Task: estimate the TASK result for MgZn₄Se₂Te₃ [R3m] (+2% uniaxial strain along [1-100], other dimensions held).
Answer: calculated band gap 1.85 eV

Q: What does GAM give for SrPb₄Se₂S₃ [Immm]?
A: The formation energy is -0.70 eV per atom.